1. Cs$_{6}$Fe$_{2}$O$_{5}$ in Cm: r2SCAN+U+rVV10 energy above the hull (EAH) 0.0 meV atom⁻¹, ρ 5.03 g/cm^3
2. La$_{3}$SbO$_{3}$ in C2/m, n-type conduction: r2SCAN+SOC (remark: The undoped crystal's own electrons and holes change the coefficient by 10 μV/K or more up to 10¹⁹ per cm³ at 900 K, and the second set's often at heavier doping and lower temperature too. Those values, of which some even have their sign reversed, hang on the gap, and on giving electrons and holes the same relaxation time. r2SCAN usually makes a gap too narrow. HSE06 gives these bands a gap of 1.26 eV) Seebeck coefficient α for a doping density of 1e+18/cm³ at 600 K -699 μV/K, Seebeck coefficient α for a doping density of 1e+19/cm³ at 600 K -504 μV/K, Seebeck coefficient α for a doping density of 1e+20/cm³ at 600 K -309 μV/K, Seebeck coefficient α for a doping density of 1e+21/cm³ at 600 K -135 μV/K
3. Hf$_{2}$FePtBi$_{2}$ in I-42d, T = 300 K: r2SCAN upper cut-off frequency enclosing 50% of the integrated spectral thermal conductivity κ(ω) for 100 nm grains 60 1/cm, upper cut-off frequency enclosing 90% of the integrated spectral thermal conductivity κ(ω) for 100 nm grains 123 1/cm
4. chalcopyrite copper gallium diselenide, positive charge carriers (holes): HSE06+SOC Seebeck coefficient α for a doping density of 1e+18/cm³ at 300 K 453 μV/K, Seebeck coefficient α for a doping density of 1e+19/cm³ at 300 K 270 μV/K, Seebeck coefficient α for a doping density of 1e+20/cm³ at 300 K 133 μV/K, Seebeck coefficient α for a doping density of 1e+21/cm³ at 300 K 54 μV/K
5. CsBeF3 in Pnma: r2SCAN Cs-projected mean phonon frequency 60 1/cm, Be-projected mean phonon frequency 709 1/cm, F-projected mean phonon frequency 284 1/cm
6. cobalt thiogallate (CoGa$_{2}$S$_{4}$) in I-42m, T = 300 K: r2SCAN intragrain lattice thermal conductivity along a for a grain size of 100 nm 8.6 W m⁻¹ K⁻¹, lattice contribution to the thermal conductivity along b within one grain of size 100 nm 8.6 W m⁻¹ K⁻¹, lattice thermal conductivity κ$_{L}$ of an individual 100 nm crystallite along the c axis 6.5 W m⁻¹ K⁻¹
7. Sr$_{3}$Fe$_{2}$O$_{5}$Br$_{2}$ in I4/mmm, T = 300 K: r2SCAN+U+rVV10 lattice contribution to the thermal conductivity parallel to a 4.0 W m⁻¹ K⁻¹, lattice thermal conductivity along the b axis 4.0 W m⁻¹ K⁻¹
8. magnesium molybdate (MgMoO$_{4}$) in C2/c, positive charge carriers (holes): r2SCAN+SOC Seebeck coefficient α for a doping density of 1e+18/cm³ at 600 K 691 μV/K, Seebeck coefficient α for a doping density of 1e+19/cm³ at 600 K 492 μV/K, Seebeck coefficient α for a doping density of 1e+20/cm³ at 600 K 296 μV/K, Seebeck coefficient α for a doping density of 1e+21/cm³ at 600 K 119 μV/K